DFT results

| Formula | Space group | Case | Method | Remark | Result |
|---|---|---|---|---|---|
| SrRu2Ga5 | Immm, orthorhombic | - | r²SCAN | - | computed bandgap 0.0 eV |
| La6CuAuAl6Si4 | P-62m, hexagonal | +1.5% (0001) biaxial strain | GGA-PBEsol | - | average DOS within approximately ±0.4 eV of the Fermi level 0.481 states/eV per atom; strain energy Es 3.677 meV per atom; mean in-plane stress σ∥ (positive = tensile) 1.789 GPa |
| Rh2Ir3Pt3 | C222, orthorhombic | - | LDA | - | average DOS within approximately ±0.2 eV of the Fermi level 1.282 states/eV per atom |
| ScOF | Pmmn | - | DSH | - | computed direct band gap 8.571 eV |
| C16H4Cl4N4 | P-1, triclinic | +1% (010) biaxial strain | r²SCAN+D3(BJ) | doubtful | hole conductivity effective mass (directional harmonic mean) 1.186 m_e |
| Ag2HgSnSSe3 | Cm, monoclinic | - | LMBJ | - | computed direct band gap 0.431 eV |
| Cs2AgAuS2 | P-6m2, hexagonal | - | PET-MAD-S 1.6 (machine-learned potential) | - | Voigt–Reuss–Hill shear modulus 12.89 GPa; Young's modulus E in the Hill approximation 34.41 GPa; elastic modulus C11 61.18 GPa; elastic modulus C12 44.28 GPa; elastic modulus C13 17.13 GPa; elastic modulus C33 46.84 GPa |
| Ti3MoCo2Si3 | Amm2, orthorhombic | -1% (001) biaxial strain | r²SCAN+rVV10 | - | computed bandgap 0.0 eV |